Calculated properties

compound, symmetry, case, method, remark, ²⁹Si Fermi contact term [MHz], anisotropic HF interaction constant b for ²⁹Si (defined by A∥ = a + 2b) [MHz]
diamond cubic elemental silicon, -, "native silicon interstitial, charge -1, spin 1/2, about C2v symmetry, nucleus: Si with 4 Si at 2.35 to 2.36 Å, 6.72 Å from the atom with the most spin, mean of 4 alike", PBEsol on HSE06 geometries, "probably depends on the cell's size; sensitive to the k-mesh; rough, as it's sensitive to the k-mesh; the isotropic part lacks core polarization", -5.50, -0.21
4H-carborundum, -, "boron–oxygen complex (B(C)–Oᵢ), 4H polytype, charge 0, spin 1/2, on the hexagonal site of C, about Cs symmetry, nucleus: Si with 1 O at 1.85 Å, 3 C at 1.86 to 1.91 Å and 1 B at 2.09 Å, 2.09 Å from the atom with the most spin", r2SCAN on HSE06 geometries, this charge is never the stable one; the isotropic part lacks core polarization, -61.8, -17.9
β-trisilicon tetranitride, P6₃/m, "carbon–phosphorus complex (C(Si)–P(Si)), charge 0, spin 1/2, about C1 symmetry, nucleus: Si with 4 N at 1.72 to 1.74 Å, 2.52 Å from the atom with the most spin", PBEsol on HSE06 geometries, the isotropic part lacks core polarization, -74.7, -3.82
low quartz (silicon(IV) oxide), -, "carbon–magnesium complex (C(O)–Mg(Si)), charge 0, spin 1, about C1 symmetry, nucleus: Si with 4 O at 1.59 to 1.69 Å, 2.75 Å from the atom with the most spin", DD-PBE0 on HSE06 geometries, the ground state is unsure; the isotropic part lacks core polarization, -22.4, -1.80